First-principles data

1. Ba2HfTe4 (P2_1/m): r2SCAN+rVV10 hole effective mass along b 0.32 m_0, hole mass 15° off [10−1] 2.4 m_0, hole mass 2° off [101] 4.3 m_0
2. LaTi11O20 (P-1): r2SCAN+U hole mass 7° off [101] 14 m_0, hole effective mass mh* at 18° from the b* axis 22 m_0
3. NiRhIO6 (P-31c): r2SCAN hole effective mass in the ab plane 3.7 m_0, effective mass of holes in the c direction 7.0 m_0
4. Li6Ir2O7 (P-1): r2SCAN hole mass 14° off [10−1] 2.6 m_0, hole mass 14° off [111] 4.2 m_0, hole effective mass mh* at 21° from the b* axis 8.9 m_0
5. Ga2P3O9F3 (P6_3/m): r2SCAN hole effective mass in the ab plane 46 m_0, effective mass of holes in the c direction 13 m_0
6. C6H6N4O2 (P-1): r2SCAN+rVV10 hole mass 9° off [110] 3.1 m_0, hole mass 19° off [1−11] 14 m_0
7. TlFeCl3 (C2/c): r2SCAN+U+rVV10 hole effective mass along the a axis 34 m_0
8. C5H11N2O5P (P-1): r2SCAN+rVV10 hole band mass in a direction inclined at 6° to [100] 2.7 m_0, hole effective mass mh* at 9° from the b* axis 4.7 m_0
9. CuRhS2 (R-3m): r2SCAN hole effective mass in the ab plane 1.7 m_0, effective mass of holes in the c direction 0.59 m_0
10. Rb3Am(PO4)2 (P-3m1): r2SCAN hole effective mass in the ab plane 20 m_0
11. KFePaO5 (C2/c): r2SCAN+U hole effective mass at 11° from the a* axis 2.6 m_0, effective mass of holes at 11° to the c-axis 3.2 m_0, hole effective mass along b 19 m_0
12. cheremnykhite (Pb3Zn3V2TeO14): r2SCAN hole effective mass in the ab plane 4.2 m_0, effective mass of holes in the c direction 2.3 m_0